MgO6Pt2Zn (R3, rhombohedral) by r2SCANh => computed direct gap E_g,dir 2.230 eV
Ca2CdO6W (I4/m, tetragonal), external pressure of 6 GPa by HSE06 => computed direct gap E_g,dir 4.271 eV
Ba2TlSbO6 (I4/m) by r2SCAN0+SOC => computed direct gap E_g,dir 2.628 eV
ClCuO2Sr2 (R-3m, rhombohedral) by MS-B86bl => computed direct gap E_g,dir 2.928 eV
Cd4MgSeTe4 (Imm2, orthorhombic) by HISS => computed direct gap E_g,dir 2.030 eV, hole conductivity effective mass (directional harmonic mean) 0.310 m0
Al4As2InP3 (R3m, rhombohedral), external pressure of 4.5 GPa by r2SCAN+D3(BJ) => computed direct gap E_g,dir 2.415 eV
Bi2CdSe2Te2 (C2, monoclinic) by HSE06 => computed direct gap E_g,dir 1.220 eV
MgBeGe2As4 (I-4), on the lattice of MgBeSi2As4 by PBEsol => computed direct gap E_g,dir 0.861 eV
MgAgAs-type GePtTi, biaxially strained by +3% in the (110) plane, cell otherwise fixed by evGW0@r2SCAN => computed direct gap E_g,dir 2.061 eV
KRbS4Sc2 (P-6m2, hexagonal) by HSE06 => computed direct gap E_g,dir 3.692 eV
zinc-blende beryllium monosulfide, biaxially strained by -1.5% in the (111) plane, cell otherwise fixed by QSGW => computed direct gap E_g,dir 7.743 eV
bismuth oxytelluride (Bi2O2Te) (I4/mmm, tetragonal), (001)-plane biaxial strain: +0.8% by HSE06 => computed direct gap E_g,dir 1.605 eV, strain energy 1.489 meV atom⁻¹, mean in-plane stress σ_∥ (positive = tensile) 1.472 GPa
GaN2Sc (P4/nmm, tetragonal) by HSE06 => computed direct gap E_g,dir 1.500 eV
Br5In2K3 (I4/mmm, tetragonal), [110], [001] shear strain component = +3.38% by r2SCAN => computed direct gap E_g,dir 2.067 eV
GeHf3O8 (Immm, orthorhombic) by PBEsol => computed direct gap E_g,dir 2.247 eV
CaHgO2 (R-3m, rhombohedral), uniaxially strained by +1.5% along [11-20] by DD-r2SCANH => computed direct gap E_g,dir 5.277 eV